gaseous In(hfac), name: (hexafluoroacetylacetonato)indium by binary-encounter-Bethe (BEB) theory on Hartree-Fock orbitals with an ωB97M-V threshold (remark: not checked against measurements) => electron-impact TICS at 10 eV 0.0667 Å², electron-impact TICS at 12 eV 0.598 Å², electron-impact TICS at 15 eV 1.51 Å², electron-impact TICS at 20 eV 3.51 Å², electron-impact TICS at 30 eV 8.66 Å², electron-impact TICS at 50 eV 14.9 Å²
orthorhombic Pca2₁ HfO$_2$, (111) film with ε$_{xx}$ = ε$_{yy}$ = -1% in the film plane, monodomain, index 1 for the long axis, index 3 for the polarization direction relative to fluorite by r2SCAN+rVV10 (remark: not checked against measurements) => piezoelectric tensor element e33 -1.53 C m⁻², piezoelectric tensor element e31 -1.34 C m⁻², piezoelectric tensor element e32 -1.46 C m⁻², piezoelectric tensor element e15 -0.18 C m⁻², piezoelectric tensor element e24 0.66 C m⁻²
4H-silicon carbide, Al$_{i}$, lowest-energy structure on the migration pathway by HSE06 (remark: not checked against measurements) => min eig(P$_{ij}$), elastic dipole tensor, q = +3, E$_F$ − E$_{VBM}$ = 0 (positive for expansion) 7.1 eV, middle principal elastic dipole moment at charge +3, Fermi level at VBM (sign convention: positive expands the crystal) 20.4 eV, largest elastic dipole eigenvalue at charge +3, Fermi energy at the valence-band maximum (positive if the lattice expands) 20.4 eV
clean (110) facet of W, reaction [S]* + AlMe3 → Me* + [S]AlMe2* (AlMe3 = trimethylaluminium) at a full inhibitor layer of butanethiol (bound by BuSH → C4H9* + S* + ½ H2; 2.7 per nm²), A = 1.48 nm², P = 10 Pa by transition-state theory on optB88-vdW//r2SCAN+rVV10 (remark: not checked against measurements; the product can fall back, so it assumes a further step that takes 1 s; with estimated vibrations) => base-10 logarithm of the per-site net rate in s⁻¹ at 150 °C, assuming no competing reactions -15.1, base-10 logarithm of the per-site net rate in s⁻¹ at 250 °C, assuming no competing reactions -15.1, base-10 logarithm of the per-site net rate in s⁻¹ at 350 °C, assuming no competing reactions -15.1